DFT results

crystal & method & remark & thermochemical reaction threshold ΔE(0 K) [eV] \\
\hline
the gas-phase ion-pair formation e⁻ + MoClBr3 → MoClBr2⁺ + Br⁻ + e⁻ & CCSD(T)//ωB97X-D3(BJ) & not checked against measurements; some of this molecule's thresholds have a large triples correction & 8.27 \\